Simulation summary

r2SCAN+SOC run on palladium mercury arsenide Pd5HgAs [P4/mmm], r2SCAN structure finished: specific Sharvin conductance, (001) plane = 0.581 ×10¹⁵ S/m², specific Sharvin conductance, (100) plane = 0.499 ×10¹⁵ S/m², specific Sharvin conductance, (110) plane = 0.549 ×10¹⁵ S/m², specific Sharvin conductance, (101) plane = 0.535 ×10¹⁵ S/m², specific Sharvin conductance, (111) plane = 0.543 ×10¹⁵ S/m²